Computed values

crystal; case; functional; remark; result
a-InGaZnO4 obtained at a quenching rate of 3 K ps⁻¹; "O atom (of a hydroxyl; neighbours Ga at 1.84 Å (which has 4 O), Ga at 1.99 Å (3 O); H at 1.017 Å; 1.02 Å from the defect) at interstitial H (charge -1; as a hydroxyl; nearest metals Ga at 2.4 Å, Ga at 2.4 Å, Zn at 2.5 Å, In at 3.1 Å and In at 3.2 Å)"; r2SCAN meta-GGA; "not checked against measurements; a learned potential made the glass; metals trap two of the electrons, and in HSE06 such forms are almost never as stable as charge +1; includes a lasting rearrangement of the glass; without the cell's charged background, about 0.2 eV higher per unit of positive charge; with the core hole its sign may differ"; "initial-state O 1s core-level shift (CLS) from the mean O binding energy in the defect-free film 0.58 eV; initial-state oxygen 1s core-electron binding energy minus that of the same atom without the defect 0.32 eV"
amorphous phase of In-Ga-Zn-O with 4:2:3 cation stoichiometry; "O atom (bonded to 3 In; 2.73 Å from the defect) at interstitial H (charge -1; as H on metal; nearest metals In at 1.9 Å, In at 2.1 Å, In at 3.0 Å, Zn at 3.3 Å and Ga at 3.6 Å)"; r2SCAN meta-GGA; "not checked against measurements; a learned potential made the glass; usually not the lowest form at this charge; without the cell's charged background, about 0.2 eV higher per unit of positive charge; with the core hole its sign may differ"; "initial-state O 1s core-level shift (CLS) from the mean O binding energy in the defect-free film -0.25 eV; initial-state oxygen 1s core-electron binding energy minus that of the same atom without the defect 0.00 eV"
amorphous phase of In-Ga-Zn-O with 2:1:3 cation stoichiometry; "O atom (bonded to 2 In and 1 Zn; 3.00 Å from the defect) at interstitial H (charge -1; as a hydroxyl; nearest metals Zn at 2.3 Å, Zn at 2.4 Å, Zn at 2.5 Å, In at 2.5 Å and Zn at 2.7 Å)"; r2SCAN meta-GGA; "not checked against measurements; a learned potential made the glass; it may ionize in a larger cell; metals trap two of the electrons, and in HSE06 such forms are almost never as stable as charge +1; includes a lasting rearrangement of the glass; without the cell's charged background, about 0.2 eV higher per unit of positive charge; with the core hole its sign may differ"; "initial-state O 1s core-level shift (CLS) from the mean O binding energy in the defect-free film -0.90 eV; initial-state oxygen 1s core-electron binding energy minus that of the same atom without the defect -0.03 eV"
Ga2O3 (amorphous); "O atom (bonded to 3 Ga; 3.00 Å from the defect) at an O vacancy (charge +2; the missing O was bonded to 3 Ga; nearest metals Ga at 2.4 Å, Ga at 2.4 Å, Ga at 3.0 Å, Ga at 3.2 Å and Ga at 3.5 Å)"; r2SCAN meta-GGA; "not checked against measurements; a learned potential made the glass; includes a lasting rearrangement of the glass; without the cell's charged background, about 0.2 eV higher per unit of positive charge; with the core hole its sign may differ"; "initial-state O 1s core-level shift (CLS) from the mean O binding energy in the defect-free film 0.10 eV; initial-state oxygen 1s core-electron binding energy minus that of the same atom without the defect 0.12 eV"
amorphous phase of In-Ga-Zn-O with 1:3:6 cation stoichiometry; "O atom (bonded to 1 Ga and 3 Zn; to 1 Ga and 2 Zn without the defect; 3.78 Å from the defect) at an O vacancy holding one H (charge -1; as H on metal; the missing O was bonded to 2 Ga and 1 Zn; nearest metals Ga at 1.8 Å, Zn at 2.0 Å, Ga at 2.4 Å, Zn at 2.5 Å and Zn at 3.1 Å)"; r2SCAN meta-GGA; "not checked against measurements; a learned potential made the glass; it may ionize in a larger cell; metals trap two of the electrons, and in HSE06 such forms are almost never as stable as charge +1; without the cell's charged background, about 0.2 eV higher per unit of positive charge; with the core hole its sign may differ"; "initial-state O 1s core-level shift (CLS) from the mean O binding energy in the defect-free film -0.05 eV; initial-state oxygen 1s core-electron binding energy minus that of the same atom without the defect 0.07 eV"
amorphous Al2O3 on amorphous InGaZn4O7; model's only O atom bonded to two Ga, one Al and one Zn in the amorphous InGaZn4O7 in a stack; PBEsol on HSE06 geometries; "atoms' shifts narrowly missed their lab check; one small model of the interface"; initial-state O 1s BE shift vs. the mean BE inside a-InGaZn4O7 0.59 eV
In2O3 (amorphous); "O atom (bonded to 4 In; 3.14 Å from the defect) at interstitial H (charge +1; as a hydroxyl; nearest metals In at 2.5 Å, In at 2.6 Å, In at 2.9 Å, In at 3.1 Å and In at 3.3 Å)"; r2SCAN meta-GGA; "not checked against measurements; a learned potential made the glass; the structure isn't a minimum in HSE06; without the cell's charged background, about 0.2 eV higher per unit of positive charge; with the core hole its sign may differ"; "initial-state O 1s core-level shift (CLS) from the mean O binding energy in the defect-free film -0.18 eV; initial-state oxygen 1s core-electron binding energy minus that of the same atom without the defect 0.03 eV"
amorphous phase of In-Ga-Zn-O with 1:4:1 cation stoichiometry; "O atom (neighbours Ga at 1.85 Å (which has 5 O), Ga at 1.93 Å (6 O), In at 2.31 Å (5 O); 2.59 Å from the defect) at interstitial H (charge -1; as H on metal; nearest metals In at 1.9 Å, In at 2.0 Å, Zn at 2.8 Å, In at 2.9 Å and Ga at 3.2 Å)"; r2SCAN meta-GGA; "not checked against measurements; a learned potential made the glass; usually not the lowest form at this charge; without the cell's charged background, about 0.2 eV higher per unit of positive charge; with the core hole its sign may differ"; "initial-state O 1s core-level shift (CLS) from the mean O binding energy in the defect-free film -0.87 eV; initial-state oxygen 1s core-electron binding energy minus that of the same atom without the defect -1.10 eV"
amorphous In-Zn oxide (In:Zn = 1:1); "O atom (bonded to 2 In and 2 Zn; 3.35 Å from the defect) at interstitial H (charge -1; as a hydroxyl; nearest metals In at 2.6 Å, Zn at 2.6 Å, In at 2.6 Å, Zn at 2.7 Å and In at 2.9 Å)"; r2SCAN meta-GGA; "not checked against measurements; a learned potential made the glass; it may ionize in a larger cell; metals trap two of the electrons, and in HSE06 such forms are almost never as stable as charge +1; without the cell's charged background, about 0.2 eV higher per unit of positive charge; with the core hole its sign may differ"; "initial-state O 1s core-level shift (CLS) from the mean O binding energy in the defect-free film 0.13 eV; initial-state oxygen 1s core-electron binding energy minus that of the same atom without the defect 0.14 eV"
amorphous phase of In-Ga-Zn-O with 2:3:1 cation stoichiometry; "O atom (bonded to 2 Ga and 1 Zn; to 2 Ga and 2 Zn without the defect; 2.59 Å from the defect) at interstitial H (charge -1; as H on metal; nearest metals Zn at 1.6 Å, Ga at 2.6 Å, Ga at 2.7 Å, Ga at 3.1 Å and Ga at 3.1 Å)"; r2SCAN meta-GGA; "not checked against measurements; a learned potential made the glass; usually not the lowest form at this charge; without the cell's charged background, about 0.2 eV higher per unit of positive charge; with the core hole its sign may differ"; "initial-state O 1s core-level shift (CLS) from the mean O binding energy in the defect-free film 0.10 eV; initial-state oxygen 1s core-electron binding energy minus that of the same atom without the defect -0.61 eV"
amorphous phase of In-Ga-Zn-O with 4:1:1 cation stoichiometry; "O atom (bonded to 3 In and 1 Zn; 3.65 Å from the defect) at interstitial H (charge +1; as a hydroxyl; nearest metals Zn at 2.2 Å, Zn at 2.3 Å, In at 2.7 Å, In at 2.7 Å and In at 2.8 Å)"; r2SCAN meta-GGA; "not checked against measurements; a learned potential made the glass; includes a lasting rearrangement of the glass; without the cell's charged background, about 0.2 eV higher per unit of positive charge; with the core hole its sign may differ"; "initial-state O 1s core-level shift (CLS) from the mean O binding energy in the defect-free film 0.11 eV; initial-state oxygen 1s core-electron binding energy minus that of the same atom without the defect -0.18 eV"
amorphous InGaO_x (In/Ga = 1/5); "O atom (bonded to 1 In and 2 Ga; 3.77 Å from the defect) at an O vacancy (charge +2; the missing O was bonded to 2 In and 2 Ga; nearest metals Ga at 2.0 Å, In at 2.4 Å, In at 3.0 Å, Ga at 3.1 Å and In at 3.3 Å)"; r2SCAN meta-GGA; "not checked against measurements; a learned potential made the glass; includes a lasting rearrangement of the glass; without the cell's charged background, about 0.2 eV higher per unit of positive charge; with the core hole its sign may differ"; "initial-state O 1s core-level shift (CLS) from the mean O binding energy in the defect-free film 0.15 eV; initial-state oxygen 1s core-electron binding energy minus that of the same atom without the defect 0.14 eV"
amorphous GaZnO_x (Ga/Zn = 5/1); "O atom (bonded to 3 Ga; 3.75 Å from the defect) at an O vacancy holding one H (charge +1; as H on metal; the missing O was bonded to 2 Ga and 1 Zn; nearest metals Ga at 1.9 Å, Ga at 2.0 Å, Ga at 3.2 Å, Ga at 3.3 Å and Zn at 3.5 Å)"; r2SCAN meta-GGA; "not checked against measurements; a learned potential made the glass; without the cell's charged background, about 0.2 eV higher per unit of positive charge; with the core hole its sign may differ"; "initial-state O 1s core-level shift (CLS) from the mean O binding energy in the defect-free film 0.18 eV; initial-state oxygen 1s core-electron binding energy minus that of the same atom without the defect -0.25 eV"
amorphous InGaO_x (In/Ga = 1/1); "O atom (bonded to 1 In and 2 Ga; 2.71 Å from the defect) at an O vacancy holding two H (charge 0; as two H on metals; the missing O was bonded to 1 In and 2 Ga; nearest metals Ga at 1.9 Å, Ga at 2.0 Å, In at 2.2 Å, In at 3.5 Å and Ga at 3.7 Å)"; r2SCAN meta-GGA; "not checked against measurements; a learned potential made the glass; with the core hole its sign may differ"; "initial-state O 1s core-level shift (CLS) from the mean O binding energy in the defect-free film -0.32 eV; initial-state oxygen 1s core-electron binding energy minus that of the same atom without the defect -0.12 eV"
amorphous phase of In-Ga-Zn-O with 2:1:2 cation stoichiometry; "O atom (neighbours Ga at 1.82 Å (which has 4 O), Zn at 2.01 Å (4 O), In at 2.08 Å (4 O); 2.77 Å from the defect) at an O vacancy (charge +2; the missing O was bonded to 1 Ga and 3 Zn; nearest metals Ga at 2.1 Å, Zn at 2.2 Å, Zn at 2.3 Å, Zn at 2.7 Å and Zn at 3.2 Å)"; r2SCAN meta-GGA; "not checked against measurements; a learned potential made the glass; includes a lasting rearrangement of the glass; without the cell's charged background, about 0.2 eV higher per unit of positive charge; with the core hole its sign may differ"; "initial-state O 1s core-level shift (CLS) from the mean O binding energy in the defect-free film 0.59 eV; initial-state oxygen 1s core-electron binding energy minus that of the same atom without the defect 0.67 eV"
amorphous InZnO_x (In/Zn = 1/3); "O atom (bonded to 4 Zn; 3.03 Å from the defect) at interstitial H (charge -1; as a hydroxyl; nearest metals Zn at 2.2 Å, Zn at 2.4 Å, Zn at 2.4 Å, In at 2.6 Å and Zn at 2.7 Å)"; r2SCAN meta-GGA; "not checked against measurements; a learned potential made the glass; it may ionize in a larger cell; metals trap two of the electrons, and in HSE06 such forms are almost never as stable as charge +1; includes a lasting rearrangement of the glass; without the cell's charged background, about 0.2 eV higher per unit of positive charge; with the core hole its sign may differ"; "initial-state O 1s core-level shift (CLS) from the mean O binding energy in the defect-free film 0.21 eV; initial-state oxygen 1s core-electron binding energy minus that of the same atom without the defect 0.41 eV"
amorphous phase of In-Ga-Zn-O with 3:1:2 cation stoichiometry; "O atom (bonded to 1 In, 1 Ga and 1 Zn; 2.98 Å from the defect) at an O vacancy (charge 0; the missing O was bonded to 2 In and 1 Ga; nearest metals Ga at 1.5 Å, In at 1.8 Å, In at 2.5 Å, Ga at 3.4 Å and Zn at 3.5 Å)"; r2SCAN meta-GGA; "not checked against measurements; a learned potential made the glass; with the core hole its sign may differ"; "initial-state O 1s core-level shift (CLS) from the mean O binding energy in the defect-free film 0.07 eV; initial-state oxygen 1s core-electron binding energy minus that of the same atom without the defect -0.16 eV"
amorphous GaZnO_x (Ga/Zn = 1/2); "O atom (bonded to 1 Ga and 2 Zn; 2.82 Å from the defect) at interstitial H (charge +1; as a hydroxyl; nearest metals Zn at 2.5 Å, Zn at 2.7 Å, Zn at 2.8 Å, Ga at 2.8 Å and Ga at 3.1 Å)"; r2SCAN meta-GGA; "not checked against measurements; a learned potential made the glass; includes a lasting rearrangement of the glass; without the cell's charged background, about 0.2 eV higher per unit of positive charge; with the core hole its sign may differ"; "initial-state O 1s core-level shift (CLS) from the mean O binding energy in the defect-free film -0.29 eV; initial-state oxygen 1s core-electron binding energy minus that of the same atom without the defect 0.09 eV"
amorphous GaZnO_x (Ga/Zn = 2/1); "O atom (bonded to 2 Ga and 1 Zn; 3.76 Å from the defect) at interstitial H (charge -1; as a hydroxyl; nearest metals Ga at 2.4 Å, Zn at 2.4 Å, Ga at 2.7 Å, Ga at 2.9 Å and Ga at 2.9 Å)"; r2SCAN meta-GGA; "not checked against measurements; a learned potential made the glass; metals trap two of the electrons, and in HSE06 such forms are almost never as stable as charge +1; includes a lasting rearrangement of the glass; without the cell's charged background, about 0.2 eV higher per unit of positive charge; with the core hole its sign may differ"; "initial-state O 1s core-level shift (CLS) from the mean O binding energy in the defect-free film -0.46 eV; initial-state oxygen 1s core-electron binding energy minus that of the same atom without the defect -0.52 eV"
amorphous In-Ga-Zn oxide (In:Ga:Zn = 1:2:1); "O atom (bonded to 2 In and 2 Zn; 3.79 Å from the defect) at interstitial H (charge -1; as a hydroxyl; nearest metals In at 2.5 Å, In at 2.6 Å, In at 2.6 Å, Ga at 2.9 Å and In at 3.0 Å)"; r2SCAN meta-GGA; "not checked against measurements; a learned potential made the glass; it may ionize in a larger cell; metals trap two of the electrons, and in HSE06 such forms are almost never as stable as charge +1; includes a lasting rearrangement of the glass; without the cell's charged background, about 0.2 eV higher per unit of positive charge; with the core hole its sign may differ"; "initial-state O 1s core-level shift (CLS) from the mean O binding energy in the defect-free film -0.01 eV; initial-state oxygen 1s core-electron binding energy minus that of the same atom without the defect 0.10 eV"
amorphous phase of In-Ga-Zn-O with 1:3:2 cation stoichiometry; "O atom (bonded to 2 Ga and 1 Zn; 3.87 Å from the defect) at interstitial H (charge -1; as a hydroxyl; nearest metals Zn at 2.5 Å, In at 2.7 Å, Ga at 2.8 Å, In at 2.8 Å and In at 3.0 Å)"; r2SCAN meta-GGA; "not checked against measurements; a learned potential made the glass; metals trap two of the electrons, and in HSE06 such forms are almost never as stable as charge +1; includes a lasting rearrangement of the glass; without the cell's charged background, about 0.2 eV higher per unit of positive charge; with the core hole its sign may differ"; "initial-state O 1s core-level shift (CLS) from the mean O binding energy in the defect-free film 0.04 eV; initial-state oxygen 1s core-electron binding energy minus that of the same atom without the defect 0.10 eV"
amorphous InZnO_x (In/Zn = 1/5); "O atom (bonded to 1 In and 3 Zn; 3.91 Å from the defect) at interstitial H (charge +1; as a hydroxyl; nearest metals Zn at 2.5 Å, Zn at 2.5 Å, Zn at 2.6 Å, Zn at 2.7 Å and Zn at 2.8 Å)"; r2SCAN meta-GGA; "not checked against measurements; a learned potential made the glass; includes a lasting rearrangement of the glass; without the cell's charged background, about 0.2 eV higher per unit of positive charge; with the core hole its sign may differ"; "initial-state O 1s core-level shift (CLS) from the mean O binding energy in the defect-free film 0.33 eV; initial-state oxygen 1s core-electron binding energy minus that of the same atom without the defect 0.13 eV"
amorphous GaZnO_x (Ga/Zn = 1/1); "O atom (bonded to 2 Ga and 1 Zn; 3.81 Å from the defect) at interstitial H (charge +1; as a hydroxyl; nearest metals Ga at 2.4 Å, Ga at 2.4 Å, Ga at 2.9 Å, Ga at 3.1 Å and Ga at 3.7 Å)"; r2SCAN meta-GGA; "not checked against measurements; a learned potential made the glass; without the cell's charged background, about 0.2 eV higher per unit of positive charge; with the core hole its sign may differ"; "initial-state O 1s core-level shift (CLS) from the mean O binding energy in the defect-free film 0.38 eV; initial-state oxygen 1s core-electron binding energy minus that of the same atom without the defect 0.04 eV"